First-principles data

According to HISS, O-vacancy defect near the interface between SiO$_{2}$ and Si(001) (z = 3.9 Å into a-SiO$_{2}$ (z = 0 at interface 2), bonding neighbors: 2 Si) (remark: one site in one model; shallow levels aren't counted) has a most stable charge state over the full Si bandgap of 0.00 e.